r²SCAN gives InCo4Ge6 [#121] an ε′(633 nm) of 15 and a dielectric loss factor ε″ at 633 nm wavelength of 17.
r²SCAN predicts that AmMo2O7F [P2/c] has a 2p orbital population per O atom (occupied states) of 4.7, a centre of gravity of the occupied O 2p states with respect to the top of the valence band of -4.11 eV, a 2p orbital population per F atom (occupied states) of 5.4 and a centre of gravity of the occupied F 2p states with respect to the top of the valence band of -5.53 eV.
r²SCAN+U predicts that V3Nb2Fe3Li4O16 [#1] has a formation energy relative to the convex hull of 30 meV/atom and a density of 4.49 g/cc.
r²SCAN predicts that Al2CuY [#166] has a stiffness matrix element C11 of 169 GPa, a stiffness matrix element C12 of 54.7 GPa, a stiffness matrix element C13 of 55.9 GPa, a stiffness matrix element C33 of 188 GPa, a stiffness matrix element C44 of 65.7 GPa and a stiffness matrix element C14 of -8.9 GPa.
r²SCAN predicts that U2PaNa3S6 [#12] has a total DOS at the Fermi energy calculated with SOC of 0.25 per eV per atom.
r²SCAN gives ZnAu5La6 [#71] an optical reflectivity R at 450 nm of 52 %, an optical reflectivity R at 550 nm of 68 %, an optical reflectivity R at 633 nm of 59 % and an optical reflectivity R at 650 nm of 59 %.
r²SCAN gives Sr2MgNiIn6 [P-3m1] a shear modulus of 21.1 GPa, a Young's modulus of 54.9 GPa, a Poisson's ratio of 0.30, a density of 5.97 g/cc, an incompressibility K of 44.7 GPa and a universal anisotropy factor AU of 0.64.
r²SCAN predicts that SnV3 [#63] (remark: With all its spins parallel, the crystal lies 100 meV per spin above this order in r2SCAN, which is far more than in the model. So its spins don't follow the model, and none of these values can be relied on) has a Curie–Weiss temperature of 133 K.
r²SCAN gives Nd3Si2S8Br [C2/c] a hole mass 2° off the a-axis of 1.2 m₀, a hole mass along the b-axis of 2.8 m₀ and a mh at 2° to the (001) plane normal of 5.0 m₀.
r²SCAN+rVV10 gives Zn2MgBr6 [#15] a VB1–VB2 splitting of 0.00 eV.
r²SCAN predicts that CuAu3 [P4/mmm] has a minimum copper–gold bond distance d_min of 2.68 Å and a smallest gold–gold separation d_min of 2.88 Å.
r²SCAN+rVV10 predicts that ZnYCsSe3 [#63] has an electron DOS effective mass of 0.93 m₀, a conduction band effective density of states Nc at room temperature of 2.2e+19 cm^-3, an energy of the next conduction band above the lowest one of 0.22 eV, a valence-band hole effective mass of 0.68 m₀, an effective hole mass for density of states calculations of 1.2 m₀ and an effective density of states at the valence band edge at room temperature of 3.1e+19 cm^-3.
HSE predicts that RuAgCsCl6 [#5] has a computed energy band gap of 1.54 eV.
r²SCAN + spin-orbit coupling predicts that MgNa2S2 [#72] has a valence-band spin splitting of 0.00 meV, a spin-splitting parameter α of the valence band of 0.00 eV Å, a spin splitting ΔCB of 0.00 meV and a coefficient α of the linear-in-k spin splitting in the conduction band of 0.00 eV Å.
r²SCAN gives CuCoTa4 [#124] a computed electronic band gap Eg with SOC included of 0.00 eV.
r²SCAN gives Zn3Pd2Ba4 [#12] a computed energy band gap of 0.00 eV.